First-principles data

* Al(CH₃)F on Al-terminated Ni₂Al₃(101̄1): rev-vdW-DF2 shortest Al(adsorbate)–Al(surface) bond length 2.69 Å, minimum adsorbate–surface F–Al distance 1.84 Å, d_Al–C of the adsorbed species 1.96 Å, d_C–H of the adsorbed species 1.10 Å, d_Al–F of the adsorbed species 1.90 Å
* AlH₂Cl on Al-terminated NiAl(100): rev-vdW-DF2 shortest Al(adsorbate)–Al(surface) bond length 2.74 Å, minimum adsorbate–surface H–Al distance 1.70 Å, d_Al–Cl of the adsorbed species 2.12 Å, d_max(Al-H) within the adsorbate 1.81 Å